First-principles data

[DFT (r2SCAN)] hexagonal Ho1 In1 Mg1 (P-62m, #189): volume = 24.9 Å^3/atom